First-principles data

RbBeCl₃ (Cmc2₁, no. 36), (010) surface plane, 13.7 Å thick film | HSE06 | electron affinity χ 1.28 eV